Computed values

Task: estimate the DFT (r2SCAN) result for an O atom (bonded to 2 In and 2 Zn; 3.30 Å from the defect) at an O vacancy holding one H (charge +1; as H on metal; the missing O was bonded to 2 In and 2 Zn; nearest metals Zn at 1.9 Å, In at 2.2 Å, In at 2.3 Å, Zn at 2.7 Å and In at 3.8 Å) in indium zinc oxide (amorphous, 5 In per 1 Zn) (remark: not checked against measurements; a learned potential made the glass; without the cell's charged background, about 0.2 eV higher per unit of positive charge; with the core hole its sign may differ).
Answer: initial-state chemical shift of the O 1s binding energy from its mean in the defect-free film 0.02 eV and defect-induced initial-state shift in the O 1s binding energy of the same atom 0.06 eV